Simulation summary

Sc2SnO5 (C2/c, no. 15), (310)-oriented surface / HSE06, as a correction to r2SCAN (remark: about 0.5 eV less on a face of like energy) / electron affinity χ calculated with HSE06: 2.37 eV / HSE06 ionisation potential (IP): 7.49 eV
ordered CaSe0.2S0.8 (I4/mmm, no. 139) / EOM-CCSD / mean photon energy of the F-centre absorption band by equation-of-motion CCSD: 3.27 eV / photon energy hν of the lowest F-centre band component (EOM-CCSD): 3.15 eV / energy splitting ΔE of the F center's optical absorption band in EOM-CCSD: 0.19 eV
Al3BC3 (P63/mmc, no. 194) / r2SCAN+rVV10 / ΔE_f: -0.21 eV/atom
GdWO4Br (P-1, no. 2) / r²SCAN (remark: the magnetic order is undecided) / net spin moment: 0.00 μB per atom
ZrTi2Co (P4/mmm, no. 123) / r²SCAN (remark: the magnetic order is undecided) / largest site-resolved magnetic moment: 1.40 μB / magnetic polarization J: 0.17 T / magnitude of the spin polarisation of the Fermi-level density of states: 5 % / energy gain of the FM state over the most stable alternative spin configuration: 3 meV per magnetic atom
EuY2O4 (Fd-3m) / r2SCAN+rVV10 / modulus of elasticity in shear: 46 GPa / Young's modulus of elasticity: 122 GPa
ordered Bi2Te2.5S0.5 (R-3m, no. 166) / rev-vdW-DF2 / net spin moment: 0.00 μB per atom
Y2Te5 (Cmcm, no. 63) / r2SCAN+rVV10 / interlayer sliding barrier: 3.93 meV/Å^2 / energy barrier for interlayer sliding at the more resistant gap if two exist: 3.93 meV/Å^2
CuNiPdO4 (P4122, no. 91) / r²SCAN / ΔE_f: -0.79 eV/atom
orthorhombic PdSe2 (Pbca) / r2SCAN+rVV10 / crystallographic density D_x: 6.69 g/cm³ / E_hull (compound itself excluded from the hull): 9 meV per atom / E_coh: 3.60 eV/atom [experiment: density = 6.77 g/cm³ (distorted pyrite-type orthorhombic)]
YIr2P (Pnma, no. 62) / r²SCAN / net spin moment: 0.00 μB per atom
CuAu (Imma, no. 74), (001)-oriented surface / RPBE / surface energy γ: 0.86 J m-2
Zr3Co (P-3m1, no. 164) / r²SCAN / bulk elastic modulus: 97 GPa
NdTh2N3 (Fddd, no. 70) / r²SCAN / crystallographic density D_x: 10.44 g/cm³ / E_hull (compound itself excluded from the hull): -4 meV per atom / Fermi-level density of states: 0.31 per eV per atom
In7Ga24AsO48 (Cm, no. 8) / B3LYP / V/N: 12.3 Å3/atom
V2CrRe (Fm-3m, no. 225), (110)-oriented surface / r²SCAN / work function Φ: 4.71 eV